Calculated properties

compound  case  theory  remark  C_Q(⁷¹Ga) [MHz]
amorphous InGaZnO4 of low density (4.75 g/cm³)  Ga atom (bonded to 4 O; 3.21 Å from the defect) at an O vacancy holding one H (charge +1; as H on metal; the missing O was bonded to 2 In and 1 Ga; nearest metals Ga at 1.7 Å, In at 2.0 Å, In at 2.4 Å, Ga at 3.3 Å and Zn at 3.8 Å)  LAK on r2SCAN geometries  such values missed their lab check; a learned potential made the glass  12.1